DFT results

LiCa₄B₃N₆ (No. 229) by r2SCAN0 => calculated energy gap 4.4 eV
Ba2Ca6ZnAg3 (I4mm) by DFT (PBEsol) => E_form -0.2 eV per atom
ordered Hg₀.₇₅Zn₀.₂₅S₀.₂₅Te₀.₇₅ (No. 160), (11-20)-plane biaxial strain: -1.2% by Stillinger-Weber (force field) => strain energy 1.958 meV atom⁻¹, average in-plane stress (σxx + σyy)/2 (tensile > 0) -0.867 GPa
AcCuSO₆ (No. 149) by PBEsol+SOC => maximum local spin moment 0.827 Bohr magnetons, maximum on-site orbital magnetic moment (absolute value) 0.072 Bohr magnetons
Ta2Sn (I4/mmm) by optB88-vdW => average DOS within approximately ±0.2 eV of the Fermi level 0.443 states/eV per atom, mean magnitude of the group velocity on the Fermi surface 5.005 10⁵ m/s
Sn3As2SeS5 (P1), +0.5% biaxial strain in the (010) plane by DFT (PBEsol) (remark: without LO-TO splitting) => highest phonon wavenumber at q = 0 (without LO–TO splitting) 345 1/cm
Au₂TiSe₃ (No. 44) by MACE-MPA-0 (machine-learned potential) => E_form -0.4 eV per atom
MgLa2 (Cmcm), +1% biaxial strain in the (001) plane by SevenNet-l3i5 (machine-learned potential) => volume per atom 33 Å3/atom
ordered KLiSe₀.₅Te₀.₅ (No. 99) by PET-OMat-S (machine-learned potential) (remark: without LO-TO splitting) => highest phonon wavenumber at q = 0 (without LO–TO splitting) 337 1/cm
Cu₂ZnSnSe₃S (No. 8), fixed Cu₂CdSnSe₃S cell by DFT (PBEsol) => calculated energy gap 0.0 eV [lab value: Cu2ZnSn(S0.25Se0.75)4 (alloy, kesterite, I-4): optical gap = 1.1 eV (film, solar cell absorber, S/(S+Se) ratio by EDS, external quantum efficiency)]
Cs₃AgTe (No. 176), -1.5% uniaxial strain parallel to [0001] by r2SCAN-L (remark: doubtful) => average DOS within approximately ±0.2 eV of the Fermi level 0.388 states/eV per atom
ordered Cd₀.₆Hg₀.₄S₀.₂Te₀.₈ (No. 160) by HSE06 hybrid DFT => calculated lowest direct bandgap 0.593 eV
Cs₂SiCl₆ (No. 225) by HSE06 hybrid DFT => calculated energy gap 4.9 eV
CdZn2SeTe2 (P3m1) by TM => hole effective mass (harmonic mean over directions) 0.220 m_e
delta-AuSn (No. 194), +0.5% uniaxial strain parallel to [0001] by rev-vdW-DF2 => lowest Γ-point phonon frequency excluding acoustic modes (imaginary reported as negative) 48.38 1/cm
Ag₂CdO₄ (No. 88) by r2SCAN meta-GGA => lowest Γ-point phonon frequency excluding acoustic modes (imaginary reported as negative) 93.71 1/cm